Calculated properties

compound	space group	experiment	method	remark	E_f [eV per atom]
trigonal YCu2As2	#164	-	DFT (r2SCAN)	-	-0.74
hexagonal Rb2AgCuTe2	#187	-	DFT (r2SCAN)	-	-0.71
cubic TiMnRhGe	#216	-	hybrid DFT (HSE06)	-	-0.44
orthorhombic Au2Cu3	#43	-	DFT (r2SCAN)	-	-0.01
LaYO3	P2/c	-	DFT (r2SCAN)	doubtful: it includes the strain energy of another functional's geometry	-3.80
Mn2RuGaN	P4/mmm	-	TPSS	doubtful: it includes the strain energy of another functional's geometry	-0.17
hexagonal Zr2BiN	#194	-	SevenNet-0 (machine-learned potential)	doubtful: it relaxed to a cell whose proportions differ from the given one's by over 8%	-1.05
AlB2-type vanadium diboride	#191	formation enthalpy = -203.9 kJ/mol (hexagonal)	PET-OMat-S (machine-learned potential)	-	-0.73